First-principles data

DFT (PBE) gives a neutral interstitial H atom in rutile nickel(II) fluoride (P4_2/mnm) (24-atom cell) a maximum host-atom displacement of 0.554 angstrom.

DFT (PBEsol) predicts that neutral antisite Al on the vanadium sublattice in Al2VTiO6 (R-3) (40-atom cell) has an average outward relaxation of the first-neighbor shell around the defect of -0.094 angstrom and a maximum host-atom displacement of 0.094 angstrom.

DFT (PBEsol) predicts that neutral antisite As on the B sublattice in Al3BAs4 (R3m) (32-atom cell, from the pure elements) (remark: doubtful) has an energy of formation of -0.61 eV.

DFT (PBEsol) predicts that WNb2TaO8 (P-1) has an average volume per atom of 11.5 Å3/atom.

SevenNet-l3i5 (machine-learned potential) predicts that yttrium niobate (P2_1) has a bulk modulus of 139 GPa.

r2SCAN+rVV10 gives B substituting for Si (site 2 of 3) in wollastonite (CaSiO3) (P-1) (1 in 6) a computed widest band gap in the vicinity of the Fermi level of 4.465 eV and a computed highest occupied to lowest unoccupied eigenvalue gap of 0.964 eV.

PET-OMat-S (machine-learned potential) gives a neutral missing Si atom in L21 Co2MnSi (32-atom cell, from the pure elements) an energy of formation of 3.24 eV.

DFT (PBE) gives a sheet of Bi2Te3 an electron affinity χ of 4.51 eV.

WC predicts that the (110) face of CaBa (Pm-3m) (9.8 Å film) has a computed band gap of 0.00 eV.

DFT (PBE) predicts that Hf3TiN4 (I4/mmm) has a cell parameter a of 4.485 angstrom and a unit-cell edge length c of 8.973 angstrom.

r2SCAN meta-GGA predicts that the (11-20) surface of AuAgIn (R3m) (4.7 Å film) has a computed band gap of 0.00 eV.

r2SCAN meta-GGA gives a neutral missing Ti atom in PdTiGe (P31m) (27-atom cell) a DOS within ~0.4 eV of EF of 0.589 states/eV per atom.

r2SCAN meta-GGA gives a neutral Sc vacancy in ScNi2 (Fd-3m) (24-atom cell) a DOS within ~0.4 eV of EF of 0.839 states/eV per atom.

WC gives an O-for-N substitution (site 2 of 2) in ZrHf5N6 (C2/m) (16.7% O) a DOS within ~0.4 eV of EF of 0.327 states/eV per atom.

DFT (PBE) predicts that a Tl-for-Sn substitution in SnGe5Si2 (P3m1) (1 in 4) has a cell parameter a of 4.069 angstrom, a unit-cell edge length c of 13.57 angstrom, an avg. dopant–NN distance (4 neighbors) of 2.643 angstrom and a relative change in mean atomic volume of 0.000 %.

PBE+D3(BJ) predicts that the (11-20) surface of CdHgZnTe3 (P3m1) (9.0 Å film) has an electron affinity χ of 3.87 eV.